monoclinic Ru2NiAgAl6 (space group C2), silicon incorporated on the aluminum sublattice (site 4 of 6), 1 in 18 by r²SCAN -> substitution energy 1.17 eV